Q: What does r2SCAN meta-GGA give for a Br-for-Se substitution (4-fold site) in Chevrel-phase Mo6BiSe8 (1 in 16) (remark: doubtful: the cells may differ in a second way, such as a distortion that only some of them made, so their differences needn't come from the stated change)?
A: The cell length a is 9.797 Å, the cell parameter along the c axis is 11.78 Å, the average distance from the dopant site to its 4 nearest neighbors is 2.714 Å and the per-atom volume change ΔV/V_0 is 2.591 %.

Task: estimate the r2SCAN meta-GGA result for a P-for-Se substitution in SrFe2OSe2 [Pmmn, no. 59] (1 in 8) (remark: not the ground state).
Answer: cell length a 3.951 Å, b 9.537 Å, cell parameter along the c axis 6.632 Å, average distance from the dopant site to its 3 nearest neighbors 2.352 Å and per-atom volume change ΔV/V_0 0.351 %

Q: What does r2SCAN meta-GGA give for a Cd-for-Mg substitution (14-fold site) in Mg8YZn4 [I4/mmm, no. 139] (1 in 32)?
A: The cell length a is 9.732 Å, the cell parameter along the c axis is 5.407 Å, the average distance from the dopant site to its 14 nearest neighbors is 3.148 Å and the per-atom volume change ΔV/V_0 is -0.219 %.

Task: estimate the r2SCAN meta-GGA result for a Cl-for-O substitution (site 2 of 8) in MgNb3O8 [Cm, no. 8] (4.17% Cl).
Answer: cell length a 12.79 Å, b 3.934 Å, cell parameter along the c axis 6.789 Å, average distance from the dopant site to its 3 nearest neighbors 2.496 Å and per-atom volume change ΔV/V_0 2.612 %

Q: What does r2SCAN meta-GGA give for a Ga-for-Hg substitution (site 1 of 2) in MgCd3Hg2Te6 [P1, no. 1] (1 in 4)?
A: The cell length a is 4.657 Å, the b is 8.022 Å, the cell parameter along the c axis is 12.17 Å, the average distance from the dopant site to its 4 nearest neighbors is 2.739 Å and the per-atom volume change ΔV/V_0 is -0.122 %.

Q: What does r2SCAN meta-GGA give for an Au-for-Al substitution in A15 triniobium aluminide [Pm-3n, no. 223] (1 in 8)?
A: The cell length a is 5.188 Å, the average distance from the dopant site to its 12 nearest neighbors is 2.935 Å and the per-atom volume change ΔV/V_0 is 0.304 %.

Q: What does r2SCAN meta-GGA give for I substituting for Te in MoCu3Te4 [P-43m] (1 in 16)?
A: The cell length a is 5.900 Å, the average distance from the dopant site to its 4 nearest neighbors is 2.723 Å and the per-atom volume change ΔV/V_0 is 0.350 %.

Task: estimate the r2SCAN meta-GGA result for a Mn-for-Ir substitution (4-fold site) in La2Ir3CuP4 [C222, no. 21] (1 in 9).
Answer: cell length a 6.000 Å, b 6.028 Å, cell parameter along the c axis 9.518 Å, average distance from the dopant site to its 4 nearest neighbors 2.518 Å and per-atom volume change ΔV/V_0 0.794 %

Q: What does HSE06 hybrid DFT give for SrGaAlSe4 [P4/nbm, no. 125]?
A: The cell length a is 7.809 Å, the cell parameter along the c axis is 6.234 Å, the ρ is 4.370 g/cm3, the mean nearest-neighbour (NN) spacing is 2.526 Å and the minimum atomic pair distance r_min is 2.393 Å.

Task: estimate the DFT (PBEsol) result for Eu2H3Cl [P-3m1, no. 164].
Answer: cell length a 3.938 Å and cell parameter along the c axis 6.554 Å

Task: estimate the r2SCAN meta-GGA result for an Ag-for-Mg substitution in wolframite-type magnesium molybdate [P2/c, no. 13] (1 in 4).
Answer: cell length a 4.737 Å, b 5.785 Å, cell parameter along the c axis 4.918 Å, average distance from the dopant site to its 6 nearest neighbors 2.211 Å and per-atom volume change ΔV/V_0 3.419 %

Task: estimate the r2SCAN+D3(BJ) result for C2BiO3 [C2/m, no. 12].
Answer: cell length a 9.710 Å, b 7.911 Å and cell parameter along the c axis 4.311 Å

Q: What does r2SCAN meta-GGA give for an O-for-N substitution in Zr4GaPN2 [P-6m2, no. 187] (1 in 8)?
A: The cell length a is 3.347 Å, the cell parameter along the c axis is 12.94 Å, the average distance from the dopant site to its 6 nearest neighbors is 2.333 Å and the per-atom volume change ΔV/V_0 is -0.016 %.

Task: estimate the r2SCAN meta-GGA result for a Bi-for-W substitution (site 2 of 2) in WN (tungsten mononitride) [P6_3mc, no. 186] (1 in 16).
Answer: cell length a 5.798 Å, cell parameter along the c axis 5.825 Å, average distance from the dopant site to its 6 nearest neighbors 2.432 Å and per-atom volume change ΔV/V_0 3.867 %

Q: What does r2SCAN meta-GGA give for an Au-for-Ge substitution in Ge2N2O [Cmc2_1, no. 36] (1 in 12)?
A: The cell length a is 9.389 Å, the b is 5.795 Å, the cell parameter along the c axis is 5.141 Å, the average distance from the dopant site to its 4 nearest neighbors is 2.055 Å and the per-atom volume change ΔV/V_0 is 1.160 %.

Q: What does r2SCAN meta-GGA give for a Se-for-S substitution in Mg3ZnS4 [P-43m, no. 215] (1 in 16)?
A: The cell length a is 5.612 Å, the average distance from the dopant site to its 4 nearest neighbors is 2.519 Å and the per-atom volume change ΔV/V_0 is 0.932 %.

Task: estimate the r2SCAN meta-GGA result for an Al-for-Mg substitution in MgVO3 [Cmcm, no. 63] (1 in 6).
Answer: cell length a 5.223 Å, b 10.03 Å, cell parameter along the c axis 5.234 Å, average distance from the dopant site to its 5 nearest neighbors 1.867 Å and per-atom volume change ΔV/V_0 -1.129 %

Q: What does DFT (PBEsol) give for a Hf-for-Sc substitution (5-fold site) in Sc2V2GeSi [P4mm, no. 99] (25% Hf)?
A: The cell length a is 3.692 Å, the cell parameter along the c axis is 7.117 Å, the average distance from the dopant site to its 5 nearest neighbors is 2.731 Å and the per-atom volume change ΔV/V_0 is -1.061 %.

Task: estimate the r2SCAN meta-GGA result for a vanadium-for-W substitution in Nb5WC3 [P3m1, no. 156] (1 in 4).
Answer: cell length a 3.115 Å, cell parameter along the c axis 14.74 Å, average distance from the dopant site to its 3 nearest neighbors 2.083 Å and per-atom volume change ΔV/V_0 -0.388 %

Q: What does r2SCAN meta-GGA give for Nb2PtGa3 [P63/mmc]?
A: The cell length a is 5.172 Å, the cell parameter along the c axis is 8.027 Å, the ρ is 10.54 g/cm3, the mean nearest-neighbour (NN) spacing is 2.604 Å and the minimum atomic pair distance r_min is 2.483 Å.

Q: What does r2SCAN meta-GGA give for a Zn-for-Cd substitution (site 2 of 6) in Cd8S7Se [Pmm2, no. 25] (1 in 16)?
A: The cell length a is 4.158 Å, the b is 8.319 Å, the cell parameter along the c axis is 11.74 Å, the average distance from the dopant site to its 4 nearest neighbors is 2.365 Å and the per-atom volume change ΔV/V_0 is -1.617 %.

Q: What does r2SCAN meta-GGA give for SrPd2SnAs [Fmm2, no. 42]?
A: The cell length a is 6.411 Å, the b is 6.442 Å, the cell parameter along the c axis is 10.56 Å, the ρ is 7.524 g/cm3, the mean nearest-neighbour (NN) spacing is 2.740 Å and the As–neighbour distance averaged over the 5 closest atoms is 2.589 Å.

Q: What does DFT (PBEsol) give for CoFe [P-6m2, no. 187]?
A: The cell length a is 2.422 Å, the cell parameter along the c axis is 3.867 Å, the ρ is 9.706 g/cm3, the mean nearest-neighbour (NN) spacing is 2.386 Å and the Fe–neighbour distance averaged over the 12 closest atoms is 2.404 Å.
In the lab, CoFe (wairauite, Pm-3m) shows a density of 8.23 g/cm³ (calculated from X-ray cell).

Q: What does r2SCAN meta-GGA give for a S-for-O substitution (site 1 of 4) in Nb2TiVO8 [Imm2, no. 44] (1 in 24)?
A: The cell length a is 6.878 Å, the b is 6.637 Å, the cell parameter along the c axis is 6.073 Å, the average distance from the dopant site to its 3 nearest neighbors is 2.306 Å and the per-atom volume change ΔV/V_0 is 3.612 %.